Calculated properties

| crystal | space group | functional | remark | energy of formation [eV/atom] |
|---|---|---|---|---|
| SnGeO4 | P21/c | SCAN | doubtful: it includes the strain energy of another functional's geometry | -1.87 |